When ordered Si0.5Ge0.5 in P-6m2 (+1.2% [0001]/[11-20] shear strain) is calculated with PET-OMat-S (machine-learned potential), the lowest optical phonon frequency at Γ (imaginary shown as negative) is 66.32 cm⁻¹.
When Ba2V3O9 in P21 is calculated with DFT-r2SCAN, the lowest optical phonon frequency at Γ (imaginary shown as negative) is 46.60 cm⁻¹.